{"formula": "wurtzite GaN", "sg": "P63mc", "case": "K on Ga's site, charge -2, no free-carrier scattering, 1e20 defects/cm³, averaged over directions", "xc": "HSE06 (partly with r2SCAN force constants) + T-matrix and Boltzmann transport", "remark": "the same calculation in r2SCAN missed its lab check on dopants that give free carriers", "phonon thermal conductivity at room temperature with the defect's mass mismatch but unchanged force constants [W/mK]": 193}
{"formula": "gas-phase association complex of MoOF4 and cyclo-(OSiH2OSiH2OSiH2) preceding formation of MoO(OSiH2OSiH2OSiH2F)F3", "case": "singlet; second reactant: a molecular model of a siloxane ring of three Si; surface modeled: silica", "xc": "PW6B95-D3(BJ)//ωB97X-D3(BJ)", "remark": "not checked against measurements", "ΔH(298 K) relative to separated reactants [kJ mol⁻¹]": -55.0}
{"formula": "clean Ru(0001) surface", "case": "loss peak (mostly the umbrella of CH3 bonded to N) in the infrared difference spectrum (after less before, reacting groups only, field normal to the surface, 20 cm-1 line width) of the step NMe2* + H* → HNMe2 (earlier: HNMe2 dissociates at a bond to H), 1.0 nm² surface cell", "xc": "r2SCAN+rVV10", "remark": "not checked against measurements; the product may have lower forms", "IR intensity loss per cell (equivalent single line of the same peak height) [km/mol]": 1.1}
{"formula": "Ga2S3 monolayer (α-In2Se3 prototype)", "case": "εxx = εyy = +4%, geometry optimized from a polar structure, bottom metal CN = 4, top metal CN = 6", "xc": "r2SCAN+rVV10", "remark": "not checked against measurements", "lattice parameter [Å]": 3.737, "thickness from atomic positions (z_max − z_min) [Å]": 5.77, "height of the middle anion above the metals' mean [Å]": 0.339, "out-of-plane 2D polarization (positive upward) [pC/m]": -12.96, "electrostatic potential difference (top vacuum minus bottom vacuum) [V]": -1.463, "mean in-plane 2D stress (positive if tensile) [N/m]": 5.42}
{"formula": "SiClF/MoSi2(10-11) (hexagonal phase, Si termination)", "xc": "RPBE//rev-vdW-DF2", "remark": "the same calculation in rev-vdW-DF2 missed its lab check; some starts fell apart, so it may be short-lived", "formation energy w.r.t. HF(g) + SiH4(g) + HCl(g) + H2(g) [eV]": -2.13}
{"formula": "amorphous In-Ga-Zn oxide (In:Ga:Zn = 1:1:4)", "case": "O atom (bonded to 1 In, 1 Ga and 2 Zn at 1.93 to 2.22 Å), defect-free, quenched sample 3", "xc": "LAK on r2SCAN geometries", "remark": "such values missed their lab check; a learned potential made the glass", "C_Q(¹⁷O) [MHz]": -3.10}
{"formula": "substrate-free film of 10 cation planes cut parallel to (110) from a halite-type MgO crystal (Fm-3m)", "case": "2×2 cell, with 1 × (3 O replaced by 2 N) on each face per 50 Å² cell", "xc": "r2SCAN+rVV10", "remark": "not checked against measurements", "longitudinal surface stress along the 5.92 Å edge of the surface cell (negative if compressive) [N/m]": -5.20, "surface stress component perpendicular to the 5.92 Å axis (positive in tension) [N/m]": 0.20, "magnitude of the surface shear stress along the 5.92 Å cell edge [N/m]": 0.00}
{"formula": "antipolar Pbca ZrO2 (201) slab in vacuum (8 cation layers)", "case": "indices based on a 10.1 × 5.3 × 5.1 Å unit cell, bare surfaces", "xc": "r2SCAN+rVV10", "remark": "not checked against measurements", "average bond length in cation layer 1 from the surface (averaged over both surfaces) [Å]": 2.061, "average bond length in cation layer 2 from the surface (averaged over both surfaces) [Å]": 2.150, "average bond length in cation layer 3 from the surface (averaged over both surfaces) [Å]": 2.168, "average bond length in cation layer 4 from the surface (averaged over both surfaces) [Å]": 2.152}
{"formula": "polar orthorhombic hafnium oxide", "sg": "Pca2_1", "case": "Ta replacing Hf, most stable geometry for each charge state", "xc": "r²SCAN", "remark": "not checked against measurements", "V_rel (q = -1, EF = VBM) [Å³]": 1.5, "relaxation volume in charge state -1 with the Fermi level at the conduction band minimum [Å³]": -0.3}
{"formula": "hydroxylated α-Al2O3(0001), with 15.3 bridging OH per nm²", "case": "band of the O-H stretch of hydrogen-bonded OH bonded to two Al and Hf (the higher in wavenumber of 2 such; one mode per cell) at the reacting site after the step O-HfCl3* + H2O → O-HfCl2(OH)* + HCl (earlier: HfCl4 binds at O-H and loses Cl as HCl), 1.4 nm² cell", "xc": "GGA-PBEsol", "remark": "not checked against measurements; the product may have lower forms", "infrared intensity per cell for polarization perpendicular to the surface [km/mol]": 4.3}
{"formula": "zinc-blende boron phosphide", "case": "Sb replacing B", "xc": "r2SCAN with HSE06 band edges", "charge-state transition level (+/0) referenced to the VBM [eV]": 1.54, "charge-state transition level (+/0) under the CBM [eV]": 0.42}
{"formula": "reaction Ti(CH3CH(CH3)O)4(NH)* → Ti(CH3CH(CH3)O)4* + NH* on N/Ti-terminated TiN(100)", "xc": "RPBE//rev-vdW-DF2", "remark": "the barrier may be too low, as DFT didn't follow the whole path", "activation barrier relative to the adsorbed reactant [eV]": 1.66}
{"formula": "a-SiCN:H with 39 at.% H (modeled as Si36N22C28H54)", "case": "reaction Si-N + H2S → Si-SH + H-N of one molecule with one Si-N bond, one Si–N bond (1.71 Å, chosen for a low saddle-point energy), Si under attack 4-fold coordinated by N, leaving N shared by 1 H and 2 Si at 112° and 127° to the bond", "xc": "transition-state theory on r2SCAN+rVV10", "remark": "not checked against measurements; the glass is a bond-switching model; rough, as the saddle's unstable mode wasn't resolved; the attacked bond doesn't fully break; a higher saddle may lie on the way; the product is barely a minimum; no tunnelling or back reaction", "log10 of the pre-exponential factor in s⁻¹ at 900 °C, including the zero-point contribution": 10.8}
{"formula": "amorphous In-Ga-Zn oxide (In:Ga:Zn = 4:2:3)", "case": "O atom (bonded to 3 In; 2.86 Å from the defect) at an O vacancy (charge +2; the missing O was bonded to 3 In; nearest metals In at 2.3 Å, In at 2.4 Å, In at 2.7 Å, Ga at 3.0 Å and Zn at 3.1 Å)", "xc": "r²SCAN", "remark": "not checked against measurements; a learned potential made the glass; includes a lasting rearrangement of the glass; without the cell's charged background, about 0.2 eV higher per unit of positive charge; with the core hole its sign may differ", "initial-state O 1s core-level shift (CLS) from the mean O binding energy in the defect-free film [eV]": -0.33, "O 1s binding energy shift without final-state effects, relative to the same atom in the absence of the defect [eV]": 0.27}
{"formula": "the gas-phase dissociation AlMe3(AsH3) → AlMe3 + AsH3", "xc": "B2GP-PLYP-D3(BJ)//ωB97X-D3(BJ)", "remark": "not checked against measurements", "D_0 [eV]": 0.37}
{"formula": "SiF2N(CH3)2 adsorbate on (021)-oriented C49 TiSi2 terminated by its Si plane (lattice constants a < c < b)", "xc": "RPBE//rev-vdW-DF2", "remark": "the same calculation in rev-vdW-DF2 missed its lab check", "formation energy referenced to gas-phase CH4, NH3, SiH4, HF and H2 [eV]": -0.19}
{"formula": "wurtzite Al0.75Sc0.25N with Mg on 2.08% of the cation sites and O on 2.08% of the anion sites", "case": "stress-free, one quasi-random Al35Sc12MgN47O cell, single domain", "xc": "LDA", "remark": "the same calculation in r2SCAN+rVV10 missed its lab check", "d33 [pm/V]": 20.8, "d31 [pm/V]": -7.6, "d15 [pm/V]": -3.1, "d33,f piezo coefficient of a clamped thin film (c-axis direction) [pm/V]": 11.42}
{"formula": "solid Ga(C6H15N)Br3 (C6H15N has SMILES CCN(CC)CC)", "case": "molecular crystal, space group Pna21, 4 formula units per primitive cell, hypothetical packing copied from the Al analogue, an ordered model of a disordered crystal", "xc": "r2SCAN-D4//rev-vdW-DF2", "remark": "the same calculation in rev-vdW-DF2 missed its lab check on differences between like compounds", "ΔE_sub (static, no vibrations) [kJ mol⁻¹]": 104.8, "sublimation enthalpy at 298 K, estimated as the static lattice energy magnitude minus 2RT [kJ mol⁻¹]": 99.8, "D4 contribution to ΔE_sub (static) [kJ mol⁻¹]": 53.5}
{"formula": "gaseous InMeEt", "case": "name: ethyl(methyl)indium", "xc": "binary-encounter-Bethe (BEB) theory on Hartree-Fock orbitals with an ωB97M-V threshold", "remark": "not checked against measurements", "σ_ion (total, electron impact, 8 eV) [Å²]": 0.289, "σ_ion (total, electron impact, 10 eV) [Å²]": 0.838, "σ_ion (total, electron impact, 12 eV) [Å²]": 1.51, "σ_ion (total, electron impact, 15 eV) [Å²]": 2.81, "σ_ion (total, electron impact, 20 eV) [Å²]": 5.70, "σ_ion (total, electron impact, 30 eV) [Å²]": 9.53}
{"formula": "InGaZnO4 (amorphous)", "case": "In atom (bonded to 5 O; 3.31 Å from the defect) at interstitial H (charge +1; as a hydroxyl; nearest metals Zn at 2.4 Å, Zn at 2.5 Å, Zn at 2.6 Å, In at 2.7 Å and Zn at 2.9 Å)", "xc": "LAK on r2SCAN geometries", "remark": "such values missed their lab check, which had only other elements; a learned potential made the glass; includes a lasting rearrangement of the glass", "C_Q(¹¹⁵In) [MHz]": 179}
{"formula": "the gas-phase ion-pair formation e⁻ + IrF(CO) → IrF⁻ + CO⁺ + e⁻", "xc": "ωB97M-V//ωB97X-D3(BJ)", "remark": "not checked against measurements", "minimum energy thermochemically required for the reaction at 0 K [eV]": 15.16}
{"formula": "FeAl", "sg": "Pm-3m", "case": "cleavage on the (100) plane, cut between atomic planes 1.42 Å apart, with Fe outermost on one side and Al on the other", "xc": "r²SCAN", "remark": "a lower, probably false magnetic state was set aside", "cohesive stress at a rigid separation of 1.05 Å [GPa]": 32.5, "cohesive stress at a rigid separation of 1.4 Å [GPa]": 23.7, "cohesive stress at a rigid separation of 1.9 Å [GPa]": 14.3, "cohesive stress at a rigid separation of 2.6 Å [GPa]": 6.40, "cohesive stress at a rigid separation of 3.6 Å [GPa]": 1.71}
{"formula": "MoF6 adsorbed on monolayer WSe2 (freestanding)", "case": "molecular adsorption, coverage 0.66 nm⁻²", "xc": "r2SCAN+rVV10", "remark": "the gap nearly closes, so it's sensitive to the cell and method", "net QTAIM charge of the adsorbate [e]": -0.23, "change in vacuum level on adsorption [eV]": 0.48}
{"formula": "the gas-phase reaction cyclo[CH(SiH3)CHCHCHCH] → Cp + SiH3", "xc": "r2SCAN-D4//PBE0-D3(BJ)", "heat of reaction, ΔH, at 298 K [kJ mol⁻¹]": 271.6}